Calculated properties

Calculations on atomic N adsorbed on Rh(111) precovered with 1.3 hfac per nm² (1.57 nm² cell, hfac: hexafluoroacetylacetonate) with optB88-vdW//rev-vdW-DF2 (remark: the same calculation in rev-vdW-DF2 missed its lab check on clean surfaces) yield a formation energy (reference species: NH3(g), H2(g)) of 0.39 eV.
Calculations on CoH adsorbed on the Co/Si termination of CoSi2(110) with r²SCAN+rVV10//rev-vdW-DF2 (remark: the same calculation in rev-vdW-DF2 missed its lab check) yield a formation energy using bulk cobalt and the gas-phase H2 molecule as references of -1.30 eV.
With HISS, we obtain for Ga on Si's site near the interface of Si4O5N2 on Si(001) (1.6 Å into the amorphous Si4O5N2 from interface 2, at a site bonded to 1 N + 3 O, Fermi level at the VBM of Si, against α-Ga and Si) (remark: one site in one model; a hybrid's energy for a metal is a doubtful reference; not checked against measurements) a formation energy, charge state -1 of 4.17 eV.
With HSE06 hybrid DFT, we obtain for a Ga vacancy near the interface of SiO2 on the polar faces of Al0.25Ga0.75N (5.8 Å into the Al0.25Ga0.75N from interface 1, the metal face, (0001), of Al0.25Ga0.75N against SiO2, at a site bonded to 4 N, Fermi level at the VBM of Al0.25Ga0.75N, against α-Ga) (remark: one site in one model; the defect moves or rebonds away from this site; not converged with the cell's size; an unsure charge correction; a hybrid's energy for a metal is a doubtful reference; not checked against measurements) a formation energy, charge state +4 of 4.39 eV.
Calculations on cyclo[CH(SiCl2)CHCHCHCH] adsorbed on the mixed Mo/Si termination of tetragonal-phase MoSi2(110) with RPBE//rev-vdW-DF2 (remark: the same calculation in rev-vdW-DF2 missed its lab check) yield an E_form using HCl, SiH4, CH4 and H2 gases as references of 4.41 eV.
With HISS, we obtain for a near-interface H interstitial at HfO2 on GaAs(110) (1.9 Å into the GaAs from interface 2, the lower (110) face of GaAs against HfO2, bonded to 1 As + 1 Ga at charge +1, bonded to 1 Ga at charge -1, Fermi level at the VBM of GaAs, against H2 molecules) (remark: one site in one model; includes a wider rearrangement of the stack; not converged with the cell's size; not checked against measurements) a formation energy, charge state -1 of 2.08 eV.
Calculations on the EtCp-covered Ru(10-15) surface (1.8 ligands/nm²) with one H adatom added (1.69 nm² cell) with r²SCAN+rVV10//rev-vdW-DF2 (remark: the same calculation in rev-vdW-DF2 missed its lab check on clean surfaces) yield a formation energy referenced to gas-phase H2 of -0.83 eV.
With HSE06+D3(BJ), we obtain for interstitial O near the interface of amorphous HfO2 on monolayer WS2 (0.3 Å into the monolayer WS2 from interface 1, bonded to 3 Hf at charge +1, bonded to 3 Hf at charge -2, Fermi level at the VBM of monolayer WS2, against O2 molecules) (remark: one site in one model; includes a wider rearrangement of the stack; the defect moves or rebonds away from this site; not converged with the cell's size; not checked against measurements) a formation energy, charge state 0 of -0.67 eV.
With r2SCAN meta-GGA, we obtain for phosphorus vacancy near the heterointerface of pseudomorphic In0.5Ga0.5P grown on GaAs(001) (6.3 Å into the In0.5Ga0.5P from interface 1, at a site bonded to 2 Ga + 2 In, Fermi level at the VBM of GaAs, against black P) (remark: one site in one model; includes a wider rearrangement of the stack; not checked against measurements) a formation energy, charge state -3 of 5.58 eV.
Calculations on interstitial O near the a-ZrO2/a-Al2O3 interface (0.2 Å into the amorphous Al2O3 from interface 2, bonded to 1 Al + 1 O + 2 Zr at charge 0, bonded to 2 Al + 1 Zr at charge -2, Fermi level at the VBM of amorphous ZrO2, against O2 molecules) with HSE06 hybrid DFT (remark: one site in one model; the defect moves or rebonds away from this site; not converged with the cell's size; its depth differs with its charge; not checked against measurements) yield a formation energy, charge state -2 of 4.76 eV.
With RPBE//rev-vdW-DF2, we obtain for N adsorbed on the Al/Co-terminated (110) surface of CoAl with 14.3 preadsorbed O atoms per nm² (0.91 nm² cell) (remark: the same calculation in rev-vdW-DF2 missed its lab check on clean surfaces; the surface itself rearranges; the layer rearranges into a lower form than its reference; an adsorbed state may be short-lived; may include a further rebuilding of the surface; the layer is metastable) a formation energy (reference species: NH3(g), H2(g)) of 1.21 eV and an adsorption energy penalty vs. the clean surface (positive = weaker binding) of 0.60 eV.
With HSE06 hybrid DFT, we obtain for the O interstitial at the SiO2/Si0.75Ge0.25(001) interface (Si0.75Ge0.25 strained to Si) (3.7 Å into the amorphous SiO2 from interface 2, bonded to 1 O + 1 Si at charge 0, bonded to 2 Si at charge -2, Fermi level at the VBM of Si0.75Ge0.25, against O2 molecules) (remark: one site in one model; its depth differs with its charge; not checked against measurements) a formation energy, charge state -1 of 1.39 eV.
Calculations on TaCp(CO)3 adsorbed on N-terminated ε-TaN(10-11) with optB88-vdW//rev-vdW-DF2 (remark: the same calculation in rev-vdW-DF2 missed its lab check; some starts fell apart, so it may be short-lived) yield a formation energy taking Ta(s), CH4(g), H2O(g) and H2(g) as the reference states of 5.72 eV.
With rev-vdW-DF2, we obtain for Pt(111) with adsorbed Pt(C2H4)F5 (remark: this method missed its lab check; some starts fell apart, so it may be short-lived) a formation energy taking Pt(s), CH4(g), HF(g) and H2(g) as the reference states of 5.58 eV.
Calculations on interstitial H near the a-HfO2/a-InGaZn4O7 interface (5.8 Å into the amorphous HfO2 from interface 2, bonded to 1 O at charge +1, bonded to 2 Hf at charge -1, Fermi level at the VBM of amorphous InGaZn4O7, against H2 molecules) with r2SCAN meta-GGA (remark: one site in one model; its depth differs with its charge; not checked against measurements) yield a formation energy, charge state -1 of 3.59 eV.
With HSE06 hybrid DFT, we obtain for H interstitial near the o-HfO2(100)/a-SiO2 interface (1.5 Å into the amorphous SiO2 from interface 2, bonded to 1 O at charge +1, bonded to 1 Hf + 1 Si at charge -1, Fermi level at the VBM of orthorhombic HfO2, against H2 molecules) (remark: one site in one model; the H stays a proton, with its electrons on the stack's own atoms; not checked against measurements) a formation energy, charge state 0 of 1.93 eV.
Calculations on Ir(CO)2 adsorbed on Ir(100) with r²SCAN+rVV10//rev-vdW-DF2 (remark: the same calculation in rev-vdW-DF2 missed its lab check) yield a formation energy taking Ir(s), CH4(g), H2O(g) and H2(g) as the reference states of 2.40 eV.
Calculations on a-In-Al-O (In:Al = 2:1) containing an H_i defect (mean over sites, Fermi level at the conduction band minimum, against ½H2) with r2SCAN meta-GGA (remark: a learned potential made the glass; not checked against measurements) yield a formation energy of the defect in the +1 charge state of -0.72 eV and a q = -1 formation energy (hydride-only data for q = -1) of 1.12 eV.
With HSE06 hybrid DFT, we obtain for a Ge vacancy near the interface of HfO2/SiO2 on Si0.75Ge0.25(001) strained to Si (1.7 Å into the Si0.75Ge0.25 from interface 4, the lower (001) face of Si0.75Ge0.25 against SiO2, at a site bonded to 4 Si, Fermi level at the VBM of Si0.75Ge0.25, against Ge) (remark: one site in one model; the defect moves or rebonds away from this site; its rebonding leaves an atom further out short of a bond; not converged with the cell's size; not checked against measurements) a formation energy, charge state +2 of 2.35 eV.
With rev-vdW-DF2, we obtain for Al(N(CH3)2)(iPr-amd) adsorbed on Al/Cu-terminated θ-CuAl2(101) (iPr-amd: N,N'-diisopropylacetamidinate) (remark: this method missed its lab check) a formation energy taking Al(s), CH4(g), NH3(g) and H2(g) as the reference states of 5.36 eV.
Calculations on interstitial H near the interface of HfO2/SiO2 on Si(001) (1.4 Å into the amorphous SiO2 from interface 1, the upper (001) face of Si against SiO2, bonded to 2 Si at charge +1, bonded to 1 Si at charge -1, Fermi level at the VBM of Si, against H2 molecules) with HSE06 hybrid DFT (remark: one site in one model; its rebonding leaves an atom further out short of a bond; not checked against measurements) yield a formation energy, charge state 0 of 1.12 eV and a formation energy, charge state -1 of 1.96 eV.
Calculations on interstitial O near the a-HfO2/a-InGa3Zn2O8 interface (3.4 Å into the amorphous HfO2 from interface 2, bonded to 2 Hf + 1 O at charge +2, bonded to 3 Hf at charge -2, Fermi level at the VBM of amorphous InGa3Zn2O8, against O2 molecules) with HSE06 hybrid DFT (remark: one site in one model; includes a wider rearrangement of the stack; not converged with the cell's size; not checked against measurements) yield a formation energy, charge state +1 of -0.48 eV.
Calculations on a-In-Zn-O (In:Zn = 2:1) containing an Cl_i defect (at a site where it rests at charge -1 as a chloride ion, with Cl bonded to Zn at 2.51 Å, In at 2.63 Å, In at 2.71 Å, Fermi level at the conduction band minimum, against ½Cl2) with HSE06 hybrid DFT (remark: a learned potential made the glass; not checked against measurements; one site in one model) yield a formation energy of the defect in the -1 charge state of -0.38 eV.
Calculations on Hf(N(CH3)2)3(NH) adsorbed on Hf/N-terminated HfN(100) with rev-vdW-DF2 (remark: this method missed its lab check) yield a formation energy taking Hf(s), CH4(g), NH3(g) and H2(g) as the reference states of -0.24 eV.
Calculations on Al(N(CH3)2)(dmap) adsorbed on Al-terminated Ni2Al3(10-11) (dmap: 1-dimethylamino-2-propoxide) with rev-vdW-DF2 (remark: this method missed its lab check) yield a formation energy with Al(s), CH4(g), H2O(g), NH3(g) and H2(g) as reference species of 2.45 eV.
Calculations on RuCl(CO) adsorbed on Al/Ru-terminated RuAl(110) with optB88-vdW//rev-vdW-DF2 (remark: the same calculation in rev-vdW-DF2 missed its lab check) yield a formation energy with Ru(s), CH4(g), H2O(g), HCl(g) and H2(g) as reference species of 0.50 eV.
Calculations on Si3N4/GaN(1-100) interface with a nearby nitrogen vacancy (3.4 Å into the GaN from interface 2, at a site bonded to 4 Ga, Fermi level at the VBM of GaN, against N2 molecules) with HISS (remark: one site in one model; not checked against measurements) yield a formation energy, charge state +1 of 1.15 eV, a formation energy, charge state 0 of 4.49 eV and a formation energy, charge state -1 of 7.94 eV.
With HISS, we obtain for F_O in amorphous In-Ga-Zn-O (In:Ga:Zn = 1:4:1) (at an O site originally bonded to Ga at 1.82 Å, Ga at 1.83 Å, Zn at 2.02 Å, Fermi level at the conduction band minimum, against ½F2 and ½O2) (remark: a learned potential made the glass; not checked against measurements; one site in one model; it settled at another place or with other bonds; includes a lasting rearrangement of the glass) a formation energy of the defect in the +1 charge state of -0.07 eV.
Calculations on an Al vacancy near the interface of pseudomorphic Al0.25Ga0.75N on GaN(0001) (1.6 Å into the Al0.25Ga0.75N from interface 1, the Ga face, (0001), of GaN against Al0.25Ga0.75N, at a site bonded to 4 N, Fermi level at the VBM of GaN, against fcc Al) with HSE06 hybrid DFT (remark: one site in one model; a broken-symmetry spin state; a hybrid's energy for a metal is a doubtful reference; not checked against measurements) yield a formation energy, charge state +1 of 8.97 eV.
With RPBE//rev-vdW-DF2, we obtain for CHCHCCHCH on Al/Cu-terminated η2-CuAl(001) (axis setting b < c < a) (remark: the same calculation in rev-vdW-DF2 missed its lab check) a formation energy (reference species: CH4(g), H2(g)) of 7.12 eV.
With HSE06 hybrid DFT, we obtain for interstitial F near the a-SiO2/a-InGaZnO4 interface (1.7 Å into the amorphous InGaZnO4 from interface 2, bonded to 1 Ga + 1 Zn at charge +1, bonded to 1 In + 1 Zn at charge -1, Fermi level at the VBM of amorphous InGaZnO4, against F2 molecules) (remark: one site in one model; its depth differs with its charge; not checked against measurements) a formation energy, charge state -1 of -0.14 eV.
Calculations on atomic Si adsorbed on Si-terminated TaSi2(10-12) precovered with 11.8 Si per nm² (1.53 nm² cell) with RPBE//rev-vdW-DF2 (remark: the same calculation in rev-vdW-DF2 missed its lab check on clean surfaces; the surface itself rearranges) yield a formation energy (reference species: SiH4(g), H2(g)) of 0.04 eV and an adsorption energy penalty vs. the clean surface (positive = weaker binding) of 0.19 eV.